DFT results

Q: What does r²SCAN+D3(BJ) give for BiAsS (C2/m, #12) (at 1 GPa)?
A: The lattice constant a is 5.562 Å, the lattice constant b is 5.509 Å, the lattice constant c is 9.730 Å, the density is 7.040 g/cm³, the mean distance to the nearest neighbour is 2.614 Å and the mean distance from the S site to its 4 nearest neighbours is 2.807 Å.

Q: What does DFT (r2SCAN) give for Mg3Zn5S5Te3 (P3m1)?
A: The lattice constant a is 4.083 Å, the lattice constant c is 26.77 Å, the density is 4.052 g/cm³ and the mean distance to the nearest neighbour is 2.455 Å.

Q: What does DFT (r2SCAN) give for ordered Cd₀.₅Mg₀.₅S (P4/mmm, #123)?
A: The lattice constant a is 3.782 Å, the lattice constant c is 5.355 Å, the density is 4.355 g/cm³ and the mean distance to the nearest neighbour is 2.674 Å.

Task: estimate the DFT (r2SCAN) result for thorium nitride bromide (P4/nmm, #129).
Answer: lattice constant a 4.072 Å, lattice constant c 8.142 Å, density 8.021 g/cm³, mean distance to the nearest neighbour 2.676 Å and mean distance from Br to its 13 nearest neighbours 3.576 Å
When ThNBr (P4/nmm) is measured, a = 4.11, c = 7.468 Å (PbFCl type).

Q: What does DFT (r2SCAN) give for PdV₈ (I4/mmm, #139)?
A: The lattice constant a is 8.887 Å, the lattice constant c is 3.050 Å, the density is 7.086 g/cm³, the mean distance to the nearest neighbour is 2.546 Å, the shortest distance from Pd to its first shell of neighbours is 2.645 Å and the longest distance from Pd to its first shell of neighbours is 3.050 Å.

Task: estimate the DFT (r2SCAN) result for ordered Sn₀.₂₅Si₀.₇₅ (Pmmn, #59).
Answer: lattice constant a 4.032 Å, lattice constant b 8.080 Å, lattice constant c 5.750 Å, density 3.598 g/cm³, mean distance to the nearest neighbour 2.403 Å and mean distance from Sn to its 4 nearest neighbours 2.585 Å

Q: What does DFT (r2SCAN) give for ZrMoHfCN₂ (Cmcm, #63)?
A: The lattice constant a is 4.528 Å, the lattice constant b is 13.57 Å, the lattice constant c is 4.508 Å, the density is 9.727 g/cm³, the mean distance to the nearest neighbour is 2.213 Å and the shortest distance from N to its first shell of neighbours is 2.224 Å.

Task: estimate the DFT (r2SCAN) result for ordered CaSe₀.₂₅Te₀.₇₅ (Cmmm, #65) (+3% uniaxial strain along [010]).
Answer: lattice constant a 8.842 Å, lattice constant b 12.92 Å, lattice constant c 4.414 Å, density 4.097 g/cm³, mean distance to the nearest neighbour 3.107 Å and shortest distance from Te to its first shell of neighbours 3.124 Å

Q: What does DFT (r2SCAN) give for AlGa₃P₂Sb₂ (R3m, #160) (-1.2% uniaxial strain along [11-20])?
A: The lattice constant a is 4.112 Å, the lattice constant c is 40.37 Å, the density is 4.602 g/cm³, the mean distance to the nearest neighbour is 2.455 Å, the shortest distance from Ga to its first shell of neighbours is 2.368 Å and the longest distance from Ga to its first shell of neighbours is 2.654 Å.

Q: What does DFT (r2SCAN) give for V4Ni (C2/m) (+1.5% biaxial strain in the (001) plane)?
A: The lattice constant a is 12.17 Å, the lattice constant b is 4.346 Å, the lattice constant c is 2.431 Å, the density is 6.831 g/cm³, the mean distance to the nearest neighbour is 2.431 Å and the shortest distance from Ni to its first shell of neighbours is 2.431 Å.

Task: estimate the DFT-PBEsol result for Pb₂ClF₅ (I4mm, #107).
Answer: lattice constant a 6.263 Å, lattice constant c 9.919 Å, density 4.651 g/cm³ and mean distance to the nearest neighbour 2.182 Å

Task: estimate the DFT-PBEsol result for PtMgLiSb (F-43m, #216).
Answer: lattice constant a 6.459 Å, density 8.579 g/cm³ and mean distance to the nearest neighbour 2.797 Å
Experiment gives it a = 6.308 Å (filled zincblende type).